Calculated properties

| Formula | Symmetry | Case | Functional | Remark | Change in phosphorus 2p binding energy from its perfect-crystal value [eV] |
|---|---|---|---|---|---|
| cubic gallium phosphide | - | Ag on the Ga site (Ag_Ga), charge -2, atom: P with 3 Ga at 2.30 to 2.31 Å and 1 Ag at 2.43 Å, 2.4 Å from the defect | HSE06 ΔSCF on r2SCAN geometries | such values missed their lab check, which had only other elements; one k-point can split like atoms by about 0.3 eV | -1.17 |
| zinc-blende InP | F-43m | Mg on In's site next to P on In's site, charge -1, atom: P with 3 P at 2.21 to 2.26 Å, part of the defect | HSE06 ΔSCF on r2SCAN geometries | such values missed their lab check, which had only other elements; one k-point can split like atoms by about 0.3 eV | 1.41 |